Calculated properties

A slab model of the (100) surface of Mn2Ga5 (thickness t ≈ 9 Å) was studied in DFT (r2SCAN) (remark: doubtful), where its workfunction equals 4.1 eV.